[Boltzmann equation in r²SCAN+U] Ba6Ni5O15 in R32, #155, temperature: 300: mean width of the phonons, as a share of their frequency, in r2SCAN+U at 300 K = 6.4 %, share of the lattice thermal conductivity that is tunnelling between modes in r2SCAN+U at 300 K = 23 %
[Boltzmann equation in r²SCAN+U] CsRbNi2Cr3O12 in P213, temperature: 300: mean width of the phonons, as a share of their frequency, in r2SCAN+U at 300 K = 5.0 %, share of the lattice thermal conductivity that is tunnelling between modes in r2SCAN+U at 300 K = 53 %
[Boltzmann equation in r²SCAN+U] La2VO5 in Pnma, #62, temperature: 300: mean width of the phonons, as a share of their frequency, in r2SCAN+U at 300 K = 4.4 %, share of the lattice thermal conductivity that is tunnelling between modes at 300 K by the Boltzmann equation in r2SCAN+U = 18.66 %
[Boltzmann equation in r²SCAN+U] BaCo2Mn2O8 in C2/m, #12, temperature: 300: mean width of the phonons, as a share of their frequency, in r2SCAN+U at 300 K = 0.6 %, share of the lattice thermal conductivity that is tunnelling between modes at 300 K by the Boltzmann equation in r2SCAN+U = 1.00 %
[Boltzmann equation in r²SCAN+U] LiBaAlV2Si3O12 in P2_1, #4, temperature: 300: mean width of the phonons, as a share of their frequency, in r2SCAN+U at 300 K = 2.9 %, share of the lattice thermal conductivity that is tunnelling between modes at 300 K by the Boltzmann equation in r2SCAN+U = 32.82 %
[Boltzmann equation in r²SCAN+U] Ca3VO4 in I4/mmm, #139, temperature: 300: mean width of the phonons, as a share of their frequency, in r2SCAN+U at 300 K = 1.5 %, share of the lattice thermal conductivity that is tunnelling between modes at 300 K by the Boltzmann equation in r2SCAN+U = 2.25 %
[Boltzmann equation in r²SCAN+U] PbV4O9 in P4/n, #85, temperature: 300: mean width of the phonons, as a share of their frequency, in r2SCAN+U at 300 K = 1.9 %, share of the lattice thermal conductivity that is tunnelling between modes at 300 K by the Boltzmann equation in r2SCAN+U = 10.68 %
[Boltzmann equation in r²SCAN+U] NdCr19O48 in R3, #146: mean width of the phonons, as a share of their frequency, in r2SCAN+U at 300 K = 7.2 %
[Boltzmann equation in r²SCAN+U] La5Co3NbO13 in P21, temperature: 300: mean width of the phonons, as a share of their frequency, in r2SCAN+U at 300 K = 3.5 %, share of the lattice thermal conductivity that is tunnelling between modes at 300 K by the Boltzmann equation in r2SCAN+U = 27.85 %
[Boltzmann equation in r²SCAN+U] KTlTi2V2O10 in Pna2_1, #33, temperature: 300: mean width of the phonons, as a share of their frequency, in r2SCAN+U at 300 K = 4.4 %, share of the lattice thermal conductivity that is tunnelling between modes in r2SCAN+U at 300 K = 65 %
[Boltzmann equation in r²SCAN+U] Cu3WO6 in Pa-3, #205, temperature: 300: mean width of the phonons, as a share of their frequency, in r2SCAN+U at 300 K = 5.6 %, share of the lattice thermal conductivity that is tunnelling between modes in r2SCAN+U at 300 K = 35 %
[Boltzmann equation in r²SCAN+U] Sr3LaAgMn2O9 in P321, #150, temperature: 300: mean width of the phonons, as a share of their frequency, in r2SCAN+U at 300 K = 2.7 %, share of the lattice thermal conductivity that is tunnelling between modes at 300 K by the Boltzmann equation in r2SCAN+U = 25.56 %
[Boltzmann equation in r²SCAN+U] molybdenum tetrafluoride in Fdd2, #43, temperature: 300: mean width of the phonons, as a share of their frequency, in r2SCAN+U at 300 K = 4.1 %, share of the lattice thermal conductivity that is tunnelling between modes at 300 K by the Boltzmann equation in r2SCAN+U = 10.94 %
[Boltzmann equation in r²SCAN+U] Cs2Ni2Mo3O12 in P213, temperature: 300: mean width of the phonons, as a share of their frequency, in r2SCAN+U at 300 K = 5.0 %, share of the lattice thermal conductivity that is tunnelling between modes in r2SCAN+U at 300 K = 60 %
[Boltzmann equation in r²SCAN+U] Ba4Mn3O10 in Cmce, #64, temperature: 300: mean width of the phonons, as a share of their frequency, in r2SCAN+U at 300 K = 1.8 %, share of the lattice thermal conductivity that is tunnelling between modes at 300 K by the Boltzmann equation in r2SCAN+U = 12.50 %
[Boltzmann equation in r²SCAN+U] CdMnAlF7 in P2_1/m, #11, temperature: 300: mean width of the phonons, as a share of their frequency, in r2SCAN+U at 300 K = 4.3 %, share of the lattice thermal conductivity that is tunnelling between modes at 300 K by the Boltzmann equation in r2SCAN+U = 24.17 %